| formula | system | theory | remark | infrared intensity (per cell, field normal to the surface) [km/mol] |
|---|---|---|---|---|
| amorphous SiO₂ with a surface OH density of 4.1 nm⁻² | band of the Si-O stretch of OH bonded to Hf and Si (one mode per cell) at the reacting site before the step (O)2HfCl2* + H2O → (O)2HfCl(OH)* + HCl (earlier: HfCl4 binds at O-H and loses Cl as HCl, then the grafted group loses Cl as HCl to another O-H), 1.5 nm² surface cell | HSE06-D3(BJ) | not checked against measurements; one small patch, and a learned potential made the glass | 38 |